* trigonal PbLaCsF$_6$ (P3): PBEsol bulk modulus B 53 GPa
* Al4Ga2SbAs5 (R3): MACE-MPA-0 (machine-learned potential) bulk modulus B 69 GPa
* rock-salt VC (Fm$\bar{3}$m): PET-OMAD-S (machine-learned potential) bulk modulus B 284 GPa
* trigonal In$_3$NAsSb (P3m1): PBEsol bulk modulus B 57 GPa